DFT results

Crystal & Symmetry & Case & Theory & Result \\
\hline
monoclinic YAcRb$_{2}$Se$_{4}$ & P2/m & arsenic dopant on a selenium site ($\mathrm{As_{Se}}$) (next to 2 Ac, 3 Rb and 1 Y), 1 out of 16 & hybrid DFT (HSE06) & computed largest energy gap near the Fermi level 1.415 eV; computed E$_{LUMO}$ − E$_{HOMO}$ 1.067 eV; net spin magnetization integrated over the cell 1 μB; largest single-site spin moment (m$_{max}$) 0.341 μB \\
Ga$_{6}$Ir$_{4}$Y & - & film, in (001) orientation,, thickness t ≈ 9 Å (ordered-cell indices), Ge substitution at the outermost Ga sites & mBEEF & E$_{vac}$ − E$_{F}$ 5.17 eV \\
tetragonal SnAu$_{2}$Y$_{2}$ & P4$_{2}$/mnm & - & r²SCAN+rVV10 & E$_{form}$ -0.94 eV atom⁻¹ \\
monoclinic Co$_{2}$Pt$_{5}$Fe$_{3}$ & P2/m & - & DFT (PBEsol) & mean atomic volume 13.2 Å3/atom \\